Computed values

Ba2P6O17 (space group P21)
functional: r2SCAN shifted to the HSE06 gap
real part of the refractive index for E ∥ b at 589 nm: 1.60
principal index of refraction at λ = 589 nm with vibration direction 8° from c: 1.61
index of refraction at 589 nm approximately perpendicular to the bc-plane: 1.61

rhombohedral TiCaN2 (space group R-3m)
functional: r2SCAN shifted to the HSE06 gap
refractive index at 589 nm (E ⊥ c): 4.16
n_c(589 nm): 3.98

orthorhombic TlZnSb (space group Pnma)
functional: r2SCAN shifted to the HSE06 gap + SOC
n_a(589 nm): 6.00
real part of the refractive index for E ∥ b at 589 nm: 5.19
n_c(589 nm): 6.18

CaCeInCl6 (space group P-31c)
functional: r2SCAN+U shifted to the HSE06 gap
refractive index at 589 nm (E ⊥ c): 1.69
n_c(589 nm): 1.68

tetragonal ordered Ba0.5Sr0.5MgF4 (space group I-4)
functional: r2SCAN shifted to the HSE06 gap
refractive index at 589 nm (E ⊥ c): 1.43
n_c(589 nm): 1.44

orthorhombic CCl2F2 (Freon 12) (space group Fdd2)
functional: r2SCAN+rVV10 shifted to the HSE06 gap
n_a(589 nm): 1.62
real part of the refractive index for E ∥ b at 589 nm: 1.51
n_c(589 nm): 1.55

rhombohedral NaTiGeP3O12 (space group R-3)
functional: r2SCAN shifted to the HSE06 gap
refractive index at 589 nm (E ⊥ c): 1.75
n_c(589 nm): 1.77

Rb2MgPu3O12 (space group R-3m)
functional: r2SCAN shifted to the HSE06 gap
refractive index at 589 nm (E ⊥ c): 2.33
n_c(589 nm): 2.09

CsMnS2 (space group C2/c)
functional: r2SCAN+rVV10 shifted to the HSE06 gap
real part of the refractive index for E ∥ b at 589 nm: 1.89
index of refraction at 589 nm approximately perpendicular to the bc-plane: 2.27
principal index of refraction at λ = 589 nm with vibration direction 9° from c: 2.41

rhombohedral MnBi2CaO6 (space group R3)
functional: r2SCAN+U shifted to the HSE06 gap
refractive index at 589 nm (E ⊥ c): 2.61
n_c(589 nm): 2.52

orthorhombic BeZnSe2 (space group Pmn2_1)
functional: r2SCAN shifted to the HSE06 gap
n_a(589 nm): 2.51
real part of the refractive index for E ∥ b at 589 nm: 2.55
n_c(589 nm): 2.52

C14H16F2O2 (space group P-1)
functional: r2SCAN+rVV10 shifted to the HSE06 gap
principal index of refraction at λ = 589 nm with vibration direction 40° from c: 1.56
RI at 589 nm (vibration direction 17° from a): 1.71
principal index of refraction at λ = 589 nm with vibration direction 55° from c: 1.79

rhombohedral NiMgF6 (space group R-3)
functional: r2SCAN+U shifted to the HSE06 gap
refractive index at 589 nm (E ⊥ c): 1.79
n_c(589 nm): 1.81

trigonal Bi4La2O9 (space group P-3c1)
functional: r2SCAN shifted to the HSE06 gap + SOC
refractive index at 589 nm (E ⊥ c): 2.52
n_c(589 nm): 2.44

Li2MnSnCl6 (space group R3)
functional: r2SCAN+U shifted to the HSE06 gap
refractive index at 589 nm (E ⊥ c): 1.99
n_c(589 nm): 1.98

trigonal TiCaSeO6 (space group P-31c)
functional: r2SCAN shifted to the HSE06 gap
refractive index at 589 nm (E ⊥ c): 2.08
n_c(589 nm): 1.90

triclinic C19H11NO2RuS (space group P-1)
functional: r2SCAN+rVV10 shifted to the HSE06 gap
RI at 589 nm (vibration direction 39° from a): 1.83
principal index of refraction at λ = 589 nm with vibration direction 38° from c: 2.17
real part of the refractive index at 589 nm with the electric field 48° off the b axis: 2.30

orthorhombic dirubidium molybdate (space group Pnma)
functional: r2SCAN shifted to the HSE06 gap
n_a(589 nm): 1.77
real part of the refractive index for E ∥ b at 589 nm: 1.76
n_c(589 nm): 1.75

orthorhombic C5H3BrO2 (space group Pna2_1)
functional: r2SCAN+rVV10 shifted to the HSE06 gap
n_a(589 nm): 1.88
real part of the refractive index for E ∥ b at 589 nm: 2.03
n_c(589 nm): 1.75

trigonal GaCuNaF6 (space group P-31c)
functional: r2SCAN shifted to the HSE06 gap
refractive index at 589 nm (E ⊥ c): 1.42
n_c(589 nm): 1.39

monoclinic C5H5AgN2O4 (space group C2/c)
functional: r2SCAN+rVV10 shifted to the HSE06 gap
real part of the refractive index for E ∥ b at 589 nm: 1.63
RI at 589 nm (vibration direction 41° from a): 1.82
principal index of refraction at λ = 589 nm with vibration direction 27° from c: 2.01

orthorhombic CuCs2Br2Cl2 (space group Cmce)
functional: r2SCAN+rVV10 shifted to the HSE06 gap
n_a(589 nm): 1.99
real part of the refractive index for E ∥ b at 589 nm: 1.93
n_c(589 nm): 1.93

orthorhombic HgAgPO4 (space group Fdd2)
functional: r2SCAN shifted to the HSE06 gap
n_a(589 nm): 2.05
real part of the refractive index for E ∥ b at 589 nm: 2.05
n_c(589 nm): 1.98

monoclinic Pd3NiLi4O8 (space group C2/m)
functional: r2SCAN+U shifted to the HSE06 gap
principal index of refraction at λ = 589 nm with vibration direction 16° from c: 2.69
real part of the refractive index for E ∥ b at 589 nm: 2.89
RI at 589 nm (vibration direction 45° from a): 3.72